DFT results

formula, symmetry, theory, result
trigonal BeZn2S2Se, "P3m1, trigonal", r2SCAN, hole mass (harmonic mean over directions) 0.395 m_e
KGaO2, Pna21, HISS, lowest optical phonon at the zone centre (negative if imaginary) 67.41 cm⁻¹
trigonal Nb3AlCN, "P-3m1, trigonal", SCAN+rVV10, density of states within about 0.4 eV of the Fermi level 0.414 states/eV per atom
wolframite-type indium orthotantalate, -, HSE12s, computed band gap 5.74 eV